{"formula": "Al3Sc", "sg": "Pm-3m", "case": "randomly placed Ni atoms on Al sites, 2.9 per 100 lattice sites, or 4% of the Al sites", "xc": "r2SCAN on PBEsol geometries", "density of states at the Fermi level [states/(eV atom)]": 0.31}